Simulation summary

[PBE] TiSiC2 [P63mc, #186]: effective mass of electrons = 0.39 mₑ
[PBE] AlB5P6 [Cm, #8], -0.8% uniaxial strain along [100]: effective mass of electrons = 0.32 mₑ
[PBE+D3] Al3PAs2 [P3m1, #156]: effective mass of electrons = 0.33 mₑ
[LDA] ordered Ge1.5Sn1.5N4 [Pm, #6]: effective mass of electrons = 0.18 mₑ